With r2SCAN+rVV10, we obtain for a neutral S atom on Ge's site in H-passivated Ge(111) (in-plane supercell area 1.25 nm²) (remark: this method missed its lab check; includes a rearrangement of the surface) a segregation energy from layer 8 to the first subsurface layer (negative if favourable) of -0.57 eV, a segregation energy from the eighth atomic layer to the third atomic layer (negative if favourable) of -0.03 eV and an E_seg(8→4) (negative = favourable) of 0.00 eV.